Calculated properties

Compound & System & Method & Remark & Result \\
\hline
otherwise H-covered Si(001)-2×1 & reaction GeCl2(g) → GeCl2* (addition to dangling bonds; the Ge atom bridges the two sites) at the two atoms of one dimer (bare Si and bare Si), 2.36 nm² cell & r2SCAN+rVV10 & not checked against measurements; one of the step's bonds has already formed & E_ads before reaction (negative = bound) -2.32 eV \\
Si(001)-2×1 with H termination & reaction SnCl2(g) + H* → SnHCl2* (insertion in a surface bond) at a surface Ge atom next to Ge, computational cell spanning 2.36 nm^2 & HSE06-D3(BJ)//r2SCAN+rVV10 with a CCSD(T) cluster correction & not checked against measurements & adsorption energy E_ads of the reactant (negative = exothermic) -0.69 eV; ΔE from reactants at infinite separation to product -0.70 eV \\
OH-terminated amorphous SiO2 (4.1 OH nm⁻²) & etch step (*O)2SiF2 + CF2(g) → (*O)SiF2-CF2-*O (CF2 inserting into the Si-O back bond; once the site has reacted with 1 HF), initial bond lengths of one Si at the site: Si–F 1.57, 1.58 Å and Si–O 1.59, 1.61 Å, 1.61 Å bond cleaved, 1.45 nm² cell & RPBE//r2SCAN+rVV10 & not checked against measurements; one patch of a glass that a learned potential made; one site of one small amorphous model; the surface is metastable, as it has a lower form & adsorption energy E_ads before reaction (negative = exothermic) -0.08 eV; energy of the product state with respect to the non-interacting reactants -0.54 eV; product energy relative to the separated reactants at the best site found -0.47 eV \\